CaHf3N4(01-18) surface in R-3m, #166 by r2SCAN meta-GGA (remark: on (01−18), O next to Hf, H to N) => adsorption energy ΔE_ads of H2O dissociated into neighboring fragments, calculated with r2SCAN -1.29 eV
La3Mg3Ru2(100) surface in C2/m, #12 by r2SCAN meta-GGA (remark: on the Mg side of (100), O next to La and Mg, H to La and Ru) => adsorption energy ΔE_ads of H2O dissociated into neighboring fragments, calculated with r2SCAN -2.63 eV
TiAsTe in Immm, (011) surface by r2SCAN meta-GGA (remark: on (011), O next to Ti, H to As and Ti) => adsorption energy ΔE_ads of H2O dissociated into neighboring fragments, calculated with r2SCAN 0.54 eV
ordered Ta0.75Nb0.25(110) surface in Fm-3m, #225 by r2SCAN meta-GGA (remark: on (110), O next to Nb and Ta, H to Ta) => adsorption energy ΔE_ads of H2O dissociated into neighboring fragments, calculated with r2SCAN -3.27 eV
Cu7Si2(10-10) surface in P-3m1, #164 by r2SCAN meta-GGA (remark: on the Cu2Si side of (10−10), next to Si) => adsorption energy ΔE_ads of H2O dissociated into neighboring fragments, calculated with r2SCAN -1.16 eV